Q: What does GGA-PBEsol give for Ba3Ti2O7 in Fmm2 (-0.75% uniaxial strain along [010])?
A: The lowest optical phonon frequency at Γ (imaginary shown as negative) is 77.35 cm⁻¹, the average high-frequency dielectric constant is 5.463 and the long-wavelength index of refraction (isotropic average) is 2.337.

Q: What does GGA-PBEsol give for cubic ordered Mg0.75Hg0.25Te in #215 (under 8 GPa pressure)?
A: The lowest optical phonon frequency at Γ (imaginary shown as negative) is -31.13 cm⁻¹.

Task: estimate the MACE-MPA-0 (machine-learned potential) result for RbNa2AuO2 in Pnnm.
Answer: lowest optical phonon frequency at Γ (imaginary shown as negative) 39.81 cm⁻¹

Q: What does HSE give for orthorhombic MnNi5 in #65?
A: The lowest optical phonon frequency at Γ (imaginary shown as negative) is 113.0 cm⁻¹.

Q: What does PET-OMat-S (machine-learned potential) give for tetragonal MgIn2GeN4 in #121 (with the lattice vectors of MgIn2SnN4)?
A: The lowest optical phonon frequency at Γ (imaginary shown as negative) is 127.6 cm⁻¹.

Q: What does GGA-PBEsol give for orthorhombic CaYC4 in #65 (uniaxially strained by +1% along [001])?
A: The lowest optical phonon frequency at Γ (imaginary shown as negative) is 94.12 cm⁻¹.

Q: What does GGA-PBEsol give for In5N4P in R3m?
A: The lowest optical phonon frequency at Γ (imaginary shown as negative) is 36.70 cm⁻¹.

Q: What does GGA-PBEsol give for Ge5Si3 in Cm (-2% biaxial strain in the (010) plane)?
A: The lowest optical phonon frequency at Γ (imaginary shown as negative) is 62.12 cm⁻¹.

Q: What does GGA-PBEsol give for tetragonal Ga2NAs in #115 (sheared by +3% between the [110] and [001] axes)?
A: The lowest optical phonon frequency at Γ (imaginary shown as negative) is 59.21 cm⁻¹.

Q: What does r²SCAN give for tetragonal TiRh2Al3 in #123 (+1.5% biaxial strain in (001), no Poisson relaxation)?
A: The lowest optical phonon frequency at Γ (imaginary shown as negative) is 111.2 cm⁻¹.

Q: What does r²SCAN give for hexagonal ordered Si0.5Ge0.5 in #186?
A: The lowest optical phonon frequency at Γ (imaginary shown as negative) is 43.62 cm⁻¹.

Task: estimate the HSE result for orthorhombic CoPS in #31 (uniaxially strained by +1% along [100]).
Answer: lowest optical phonon frequency at Γ (imaginary shown as negative) 204.1 cm⁻¹